DFT results

Ba₃Ni₂WO₉ in P6₃/mmc, no. 194 by PBE+U -> atomic volume 14 Å³ per atom
Zn7HgS8 in P3m1 by DFT (PBE) -> atomic volume 21 Å³ per atom
ordered PbS₀.₂₅Se₀.₇₅ in Pmmm, no. 47 by PET-MAD-S 1.6 (machine-learned potential) -> atomic volume 29 Å³ per atom
Si₈C₇Ge in Pm, no. 6 by PET-OMat-S (machine-learned potential) -> atomic volume 12 Å³ per atom